r2SCAN predicts that tetragonal RaCu2Si2 (I4/mmm) has a formation energy per atom of -0.1 eV atom⁻¹. r2SCAN+rVV10 gives orthorhombic Cs2LiBi (Cmcm) a magnetic moment per atom of 0.0 μB/atom. PBE predicts that CsSb2F7 (C2/c) has a magnetic moment per atom of 0.0 μB/atom. r2SCAN gives rhombohedral ZnAl2C2 (R-3m) a crystallographic density Dx of 3.70 g/cc, a ΔE vs. competing phases of 137 meV/atom and a cohesion energy of 4.79 eV atom⁻¹.